DFT results

Formula	Space group	Case	Method	Lowest zone-center optical phonon frequency (negative if imaginary) [cm⁻¹]
LaAuSO2	P21	-2.4% biaxial strain in the (001) plane	DFT (r2SCAN)	44.44